formula; space group; functional; result
tetragonal NiAgCu2; P4/mmm, No. 123; DFT (PBEsol); formation energy per atom 0.13 eV per atom
Ba2Mg4Bi3As; Cm; DFT (PBEsol); "G_VRH 24.59 GPa; Hill-averaged Young's modulus 60.67 GPa; ω_max(Γ) of the simulation cell 259.3 cm⁻¹; alloy formation enthalpy from the P-3m1 parent compounds BaMg2Bi2 and BaMg2As2 20.09 meV per atom; νH 0.234; longitudinal acoustic velocity (polycrystalline average) 3.537 km s⁻¹"